Calculated properties

the reaction Al(C2H5)2(hfac)* → Al(C2H5)2* + hfac* on Al-terminated θ-CuAl2(001), hfac: hexafluoroacetylacetonate by harmonic transition-state theory on rev-vdW-DF2 (remark: this method missed its lab check on barriers; the barrier may be too low, as DFT didn't follow the whole path; DFT didn't follow the whole path) -> log₁₀ of the forward rate constant k_f (s⁻¹) at 200 °C 1.7, log₁₀ of the forward rate constant k_f (s⁻¹) at 300 °C 3.8, log₁₀ of the forward rate constant k_f (s⁻¹) at 400 °C 5.4, log10 of the fraction of gas-phase collisions with the surface that lead to reaction at 300 °C 0.0
reaction Al(MeCp)(CH3)2* → Al(MeCp)(CH3)* + CH3* on Al/Sc-terminated Al3Sc(111) by harmonic transition-state theory on rev-vdW-DF2 (remark: this method missed its lab check on barriers) -> log₁₀ of the forward rate constant k_f (s⁻¹) at 200 °C 7.3, log₁₀ of the forward rate constant k_f (s⁻¹) at 300 °C 8.2, log₁₀ of the forward rate constant k_f (s⁻¹) at 400 °C 8.8, log10 of the reverse reaction rate per site in s⁻¹ at unit coverages and 300 °C 8.3, log10 of the fraction of gas-phase collisions with the surface that lead to reaction at 300 °C 0.0